DFT results

| Formula | System | Method | Remark | W–Cl distance in the transition state, breaking bond [Å] | net Bader charge of the adsorbate at the transition state [e] | Zero-point energy contribution to the forward activation barrier [eV] |
|---|---|---|---|---|---|---|
| dissociation of adsorbed WO2Cl2 into WO2Cl* and Cl* on Si-terminated WSi2(112) (tetragonal phase) bearing 4.0 N(CH3)2 per nm² | in-plane cell area 1.24 nm² | rev-vdW-DF2 | the saddle has no imaginary mode on a rigid slab; the surface itself rearranges; the layer rearranges into a higher form than its reference, and a lower one may exist | 3.60 | -2.47 | -0.02 |